Computed values

Sc4TiN5 in #87, (310) slab by r2SCAN => surface energy per unit area 1.38 J/m²